compound, symmetry, theory, result
SbAsTe3, Pnma, r2SCAN+rVV10, theoretical VBM–CBM gap 0.6 eV
AlTiN2, P4/nmm, r2SCAN+rVV10, atomic volume 9 Å^3/atom